We ran scalar-relativistic ωB97M-V on the Ni–Cs pair (neutral atoms, isolated) (lowest-energy state found, zero impact parameter, as a function of c.m. collision energy) (remark: not checked against measurements) and found that its minimum interatomic separation R_min in a collision at 1 eV is 1.945 angstrom, its minimum interatomic separation R_min in a collision at 3 eV is 1.785 angstrom, its minimum interatomic separation R_min in a collision at 10 eV is 1.573 angstrom, its minimum interatomic separation R_min in a collision at 30 eV is 1.348 angstrom, its minimum interatomic separation R_min in a collision at 100 eV is 1.090 angstrom and its minimum interatomic separation R_min in a collision at 300 eV is 0.869 angstrom.

When the Ge–Hg pair (neutral atoms, isolated) (lowest-energy state found, zero impact parameter, as a function of c.m. collision energy) is calculated with scalar-relativistic LDA (remark: not checked against measurements), the minimum interatomic separation R_min in a collision at 1000 eV is 0.682 angstrom and the minimum interatomic separation R_min in a collision at 3000 eV is 0.503 angstrom.

We ran scalar-relativistic r2SCAN on the Ar–Pt pair (neutral atoms, isolated) (lowest-energy state found, zero impact parameter, as a function of c.m. collision energy) (remark: not checked against measurements; lacks spin-orbit coupling, which matters here) and found that its minimum interatomic separation R_min in a collision at 1 eV is 1.949 angstrom, its minimum interatomic separation R_min in a collision at 3 eV is 1.781 angstrom, its minimum interatomic separation R_min in a collision at 10 eV is 1.566 angstrom, its minimum interatomic separation R_min in a collision at 30 eV is 1.340 angstrom and its minimum interatomic separation R_min in a collision at 100 eV is 1.075 angstrom.

When the Cl–Zr pair (neutral atoms, isolated) (lowest-energy state found, zero impact parameter, as a function of c.m. collision energy) is calculated with scalar-relativistic PBE0 (remark: not checked against measurements), the minimum interatomic separation R_min in a collision at 1000 eV is 0.540 angstrom and the minimum interatomic separation R_min in a collision at 3000 eV is 0.3686 angstrom.

When the Ge–Ru pair (neutral atoms, isolated) (lowest-energy state found, zero impact parameter, as a function of c.m. collision energy) is calculated with scalar-relativistic PBE0 (remark: not checked against measurements), the minimum interatomic separation R_min in a collision at 1000 eV is 0.620 angstrom and the minimum interatomic separation R_min in a collision at 3000 eV is 0.4481 angstrom.

When the Ti–Se pair (neutral atoms, isolated) (lowest-energy state found, zero impact parameter, as a function of c.m. collision energy) is calculated with scalar-relativistic ωB97M-V (remark: not checked against measurements), the minimum interatomic separation R_min in a collision at 1 eV is 1.723 angstrom, the minimum interatomic separation R_min in a collision at 3 eV is 1.657 angstrom, the minimum interatomic separation R_min in a collision at 10 eV is 1.510 angstrom, the minimum interatomic separation R_min in a collision at 30 eV is 1.304 angstrom, the minimum interatomic separation R_min in a collision at 100 eV is 1.030 angstrom and the minimum interatomic separation R_min in a collision at 300 eV is 0.782 angstrom.

We ran scalar-relativistic r2SCAN on the Sc–Fe pair (neutral atoms, isolated) (lowest-energy state found, zero impact parameter, as a function of c.m. collision energy) (remark: not checked against measurements) and found that its minimum interatomic separation R_min in a collision at 1000 eV is 0.503 angstrom and its minimum interatomic separation R_min in a collision at 3000 eV is 0.3369 angstrom.

When the Y–Sn pair (neutral atoms, isolated) (lowest-energy state found, zero impact parameter, as a function of c.m. collision energy) is calculated with scalar-relativistic MP2 (remark: not checked against measurements), the minimum interatomic separation R_min in a collision at 1000 eV is 0.696 angstrom and the minimum interatomic separation R_min in a collision at 3000 eV is 0.4903 angstrom.